First-principles data

When the band of the bend of CH bonded to two C and Hf (mixed with the C-C stretch of CH bonded to two C and Hf; the 4th highest in wavenumber of 6 such; 2 modes per cell) at the reacting site after the step O-H* + O-Hf(C5H5)(NMe2)2* → (O)2Hf(C5H5)(NMe2)* + HNMe2 (earlier: HfCp(NMe2)3 binds at O-H and loses NMe2 as HNMe2) on amorphous SiO<sub>2</sub> with 4.1 OH/nm² (cell area 1.5 nm²) is calculated with PBEsol (remark: not checked against measurements; one small patch, and a learned potential made the glass; the product may have lower forms; rough, from few k-points), the sum of the two in-plane components of the infrared intensity per cell is 44 km/mol.